Simulation summary

rev-vdW-DF2 run on Pt₃Ti₂S₄Se₆ (space group No. 156) finished: DOS near EF (about ±0.4 eV) = 0.384 states/eV per atom
PBEsol run on W3MoCu2Al10 (space group P4/mmm), +1% biaxial strain in the (001) plane (remark: doubtful: the average over energy may be far from the value at the Fermi level itself, and can even change the other way) finished: DOS near EF (about ±0.4 eV) = 0.190 states/eV per atom
HISS run on KGe₆ (space group No. 63) finished: DOS near EF (about ±0.4 eV) = 0.263 states/eV per atom
mBEEF run on Sn₃Nb₂Te₁₀ (space group No. 12) finished: DOS near EF (about ±0.4 eV) = 0.471 states/eV per atom
rev-vdW-DF2 run on VPt3Se6Te2 (space group P3m1), +2% uniaxial strain along [11-20] (remark: doubtful: the cells may differ in a second way, such as a distortion that only some of them made, so their differences needn't come from the stated change) finished: DOS near EF (about ±0.4 eV) = 0.477 states/eV per atom
LDA run on Sn₂Ta (space group No. 70) finished: DOS near EF (about ±0.4 eV) = 0.520 states/eV per atom
LDA run on C₈H₈Sb₂Se₂ (space group No. 15), under 3 GPa finished: DOS near EF (about ±0.4 eV) = 0.177 states/eV per atom
LDA run on Ta6Al7 (space group R-3m) finished: DOS near EF (about ±0.4 eV) = 0.597 states/eV per atom
r2SCAN run on Al₂Ni₂Pd₂TiHf (space group No. 31), +2% (001) biaxial strain, out-of-plane dimension fixed finished: DOS near EF (about ±0.4 eV) = 0.658 states/eV per atom, strain energy = 12.13 meV atom⁻¹, average in-plane normal stress (+ tensile, − compressive) = 6.694 GPa
HSEsol run on Co₂MnCrZr₂ (space group No. 63), +3% (100) biaxial strain, out-of-plane dimension fixed finished: DOS near EF (about ±0.4 eV) = 0.378 states/eV per atom, near-EF spin polarization = 13.04 %, largest local magnetic moment (spin contribution) = 3.453 Bohr magnetons
PBEsol run on TiCu2Al (space group P4/mmm), P4/mmm order with 33% unlike pairs finished: DOS near EF (about ±0.4 eV) = 0.673 states/eV per atom, near-EF spin polarization = 3.47 %, largest local magnetic moment (spin contribution) = 0.492 Bohr magnetons, energy relative to the Fm3̄m ordering = 121.5 meV atom⁻¹
r2SCAN run on Cu₄W₃NbTi₄ (space group No. 2) finished: DOS near EF (about ±0.4 eV) = 0.636 states/eV per atom, energy relative to the I4mm ordering = 1.232 meV atom⁻¹